When neutral v_V in tetragonal VNi2Al [P4/mmm, No. 123] (supercell size: 32 atoms) is calculated with HSE06 hybrid DFT, the density of electronic states g(E) within roughly 0.4 eV on either side of the Fermi level is 0.568 states/eV per atom.

We ran r2SCAN meta-GGA on O substituting for N (5-fold site) in Nb4N5 [I4/m] (1 in 20) and found that its density of electronic states g(E) within roughly 0.4 eV on either side of the Fermi level is 0.240 states/eV per atom.

We ran r²SCAN+SOC on monoclinic Hf3NbTi2C6 [C2/m, No. 12] and found that its density of electronic states g(E) within roughly 0.4 eV on either side of the Fermi level is 0.184 states/eV per atom.

We ran HSE06 hybrid DFT on Mo substituting for Al in B20 PtAl [P213] (1 in 16) and found that its density of electronic states g(E) within roughly 0.4 eV on either side of the Fermi level is 0.176 states/eV per atom, its spin polarization ratio near the Fermi energy is 34.87 % and its max. atomic spin moment m_s is 1.540 μ_B.

We ran rMS-RPBEl on neutral V_Ge in hexagonal ordered CaZnSi0.5Ge0.5 [P-6m2, No. 187] (supercell size: 24 atoms) and found that its density of electronic states g(E) within roughly 0.4 eV on either side of the Fermi level is 0.332 states/eV per atom.

We ran rVV10 on trigonal ordered Ta0.5Nb0.5WSe4 [P3m1, No. 156] and found that its density of electronic states g(E) within roughly 0.4 eV on either side of the Fermi level is 0.404 states/eV per atom.

We ran r²SCAN+SOC on Zr_Nb in cubic Nb3Mo5 [Im-3m, No. 229] (1/12 substitution) and found that its density of electronic states g(E) within roughly 0.4 eV on either side of the Fermi level is 0.573 states/eV per atom.

We ran HSE03 on Hf4CoBi2 [C2/c] and found that its density of electronic states g(E) within roughly 0.4 eV on either side of the Fermi level is 0.573 states/eV per atom.

When monoclinic PdPt2Ge4 [P2/m, No. 10] is calculated with DFT (PBEsol), the density of electronic states g(E) within roughly 0.4 eV on either side of the Fermi level is 0.334 states/eV per atom and the mixing enthalpy with respect to R-3m Pt3Ge4 and R-3m Pd3Ge4 is -0.284 meV/atom.

We ran LDA+SOC on LaYPo2 [P4/mmm] and found that its density of electronic states g(E) within roughly 0.4 eV on either side of the Fermi level is 0.789 states/eV per atom.

We ran BEEF-vdW on neutral V_Te in tetragonal Ta4CuTe4Se4 [I-4m2, No. 119] (supercell size: 26 atoms) (remark: doubtful: the average over energy may be far from the value at the Fermi level itself, and can even change the other way) and found that its density of electronic states g(E) within roughly 0.4 eV on either side of the Fermi level is 0.472 states/eV per atom.

We ran HISS on P_Te (next to 4 Ag and 2 Bi) in monoclinic Ag3BiTe4 [C2/m, No. 12] (1/12 substitution) and found that its density of electronic states g(E) within roughly 0.4 eV on either side of the Fermi level is 0.368 states/eV per atom.

When neutral V_Cu in cubic Ti3Cu [Pm-3n, No. 223] (supercell size: 32 atoms) is calculated with SOGGA, the density of electronic states g(E) within roughly 0.4 eV on either side of the Fermi level is 1.308 states/eV per atom.

We ran DFT (PBEsol) on neutral V_Ba in tetragonal ordered Ba0.5Sr0.5Zn [P4/mmm, No. 123] (supercell size: 32 atoms) and found that its density of electronic states g(E) within roughly 0.4 eV on either side of the Fermi level is 0.795 states/eV per atom.

When neutral Sr_i in trigonal SrCuTeO6 [P312, No. 149] (supercell size: 27 atoms) is calculated with r²SCAN+D3(BJ), the density of electronic states g(E) within roughly 0.4 eV on either side of the Fermi level is 0.123 states/eV per atom, the spin polarization ratio near the Fermi energy is 95.35 %, the net spin magnetic moment per cell is 5 μ_B and the max. atomic spin moment m_s is 0.990 μ_B.

We ran DFT (PBEsol) on triclinic Pd3Ag7 [P-1, No. 2] and found that its density of electronic states g(E) within roughly 0.4 eV on either side of the Fermi level is 0.315 states/eV per atom.